Calculated properties

According to binary-encounter-Bethe (BEB) theory on Hartree-Fock orbitals with an ωB97M-V threshold, gaseous CrO2(OH) (name: hydroxodioxochromium) (remark: not checked against measurements; its ionization threshold is unsure) has a total cross section for ionization by electron impact at 15 eV of 0.248 Å².

At the binary-encounter-Bethe (BEB) theory on G0W0 levels//ωB97X-D3(BJ) level, gaseous C2H6 (name: ethane) (remark: not checked against measurements) shows a total cross section for ionization by electron impact at 15 eV of 0.458 Å², a total cross section for ionization by electron impact at 20 eV of 1.94 Å², a total cross section for ionization by electron impact at 30 eV of 4.18 Å², a total cross section for ionization by electron impact at 50 eV of 5.99 Å², a total cross section for ionization by electron impact at 70 eV of 6.35 Å² and a total cross section for ionization by electron impact at 100 eV of 6.17 Å².

At the binary-encounter-Bethe (BEB) theory on G0W0 levels//ωB97X-D3(BJ) level, gaseous GeF4(OMe2) (name: (dimethyl ether)tetrafluorogermanium) (remark: not checked against measurements) shows a total cross section for ionization by electron impact at 15 eV of 0.245 Å², a total cross section for ionization by electron impact at 20 eV of 2.48 Å², a total cross section for ionization by electron impact at 30 eV of 7.10 Å², a total cross section for ionization by electron impact at 50 eV of 11.9 Å², a total cross section for ionization by electron impact at 70 eV of 13.7 Å² and a total cross section for ionization by electron impact at 100 eV of 14.3 Å².